Calculated properties

| formula | case | method | result |
|---|---|---|---|
| P + As system (two neutral atoms in free space) | lowest-lying state found, taken as positive with the positive pole at As | scalar-relativistic r2SCAN | dipole at 0.5 Å internuclear separation -2.57 D; dipole at 0.6 Å internuclear separation 0.10 D; dipole at 0.7 Å internuclear separation 1.32 D; dipole at 0.8 Å internuclear separation 1.12 D; dipole at 0.9 Å internuclear separation 0.78 D; dipole at 1 Å internuclear separation 0.44 D |
| pristine α-Al2O3(0001) | ordered monolayer of the carboxylic acid C19H38O2 (R-COOH → RCOO* + H*, R = octadecyl, H* on a surface anion), packing density 3.41 molecules/nm², 2 per supercell | rev-vdW-DF2 | N_gauche in the tails 0 per cell; mean molecule–substrate bond count 1.5 per molecule; bond length ⟨r(O_mol–Al_surf)⟩ 1.84 Å |